DFT results

Within r2SCAN, Na3SnSi3O9F in C2/m, No. 12 is found to have a Si rms displacement from equilibrium along a, ⟨u_a²⟩^(1/2), at 298 K of 0.072 Å, an rms vibrational amplitude of Si in the b direction at 298 K of 0.077 Å, a √⟨u_c²⟩ of Si at 298 K of 0.079 Å, an O rms displacement from equilibrium along a, ⟨u_a²⟩^(1/2), at 298 K of 0.101 Å, an rms vibrational amplitude of O in the b direction at 298 K of 0.105 Å and a √⟨u_c²⟩ of O at 298 K of 0.103 Å.
Electrons in FeAsP in P2_1/c, No. 14 was studied in r²SCAN + spin-orbit coupling (remark: The undoped crystal's own electrons and holes change the coefficient by 10 μV/K or more up to 10¹⁹ per cm³ at 600 K and up to 10²⁰ at 900 K, and the second set's often at heavier doping and lower temperature too. Those values hang on the gap, and on giving electrons and holes the same relaxation time. r2SCAN usually makes a gap too narrow), where its thermoelectric power (TEP) at 600 K with doping of 1e+18 per cubic centimetre equals -277 uV/K, its thermoelectric power (TEP) at 600 K with doping of 1e+19 per cubic centimetre equals -464 uV/K, its thermoelectric power (TEP) at 600 K with doping of 1e+20 per cubic centimetre equals -309 uV/K and its thermoelectric power (TEP) at 600 K with doping of 1e+21 per cubic centimetre equals -134 uV/K.
B19 TiAu in Pmma was studied in r2SCAN, where its rms atomic displacement of titanium per Cartesian direction at 298 K equals 0.080 Å and its rms atomic displacement of gold per Cartesian direction at 298 K equals 0.077 Å.
Within r2SCAN, Sr2Pd3O8 in C2/m, No. 12 is found to have an α_e of 1.91, an E_b (electron polaron) of 99 meV, an electron effective mass including polaronic renormalisation of 3.2 m_0, a Fröhlich α (holes) of 2.58, a polaron binding energy E_p (holes) of 137 meV and a h⁺ polaron eff. mass of 7.9 m_0.